Simulation summary

At the Stillinger-Weber (force field) level, ZnCdSSe in P3m1 (under biaxial strain of -1% in the (0001) plane) shows a V/N of 23.5 Å³/atom.
According to PBE0@PBE, Ta2LiCsO6 in R3m has a computed min. direct gap of 5.372 eV.
According to PET-OMat-S (machine-learned potential), TaLaO4 in P2/c (-1% uniaxial strain parallel to [001]) has a softest optical mode frequency at q = 0 (negative if unstable) of 95.75 cm⁻¹.
At the PBE level, Li2GaAl3 in Pmmm shows a DOS near E_F (about ±0.2 eV) of 0.369 states/eV per atom.